Computed values

silylated SiO2 (α-cristobalite, (101) face) with 2.4 –OSi(CH₃)₃ and 2.4 residual OH per nm², C atom (in a molecule with no bond to the surface; bonded to H and 2 C; one of 5 alike) of intact adsorbed aniline, adsorbate coverage of 0.61 per nm²; r2SCAN ΔSCF on r2SCAN+rVV10 geometries (remark: its lab check passed, but had no case like this; one of several forms of this termination); C 1s BE (vs. E_vac of the adsorbate-free surface, one-point calibration to experiment): 289.11 eV
amorphous-phase InGaZnO4, O atom (neighbours Ga at 1.96 Å (which has 3 O), Ga at 2.00 Å (5 O), Zn at 2.04 Å (4 O), In at 2.30 Å (5 O); 2.87 Å from the defect) at an O vacancy (charge +1; the missing O was bonded to 1 In, 2 Ga and 1 Zn; nearest metals Ga at 2.0 Å, In at 2.4 Å, Ga at 2.5 Å, Ga at 2.8 Å and Zn at 2.9 Å); r²SCAN (remark: a learned potential made the glass; it may ionize in a larger cell; this form is never the stable one in HSE06); l = 0 component of the spin population in the atom's PAW augmentation sphere: 0.010 electrons; atomic p spin population (PAW sphere): 0.046 electrons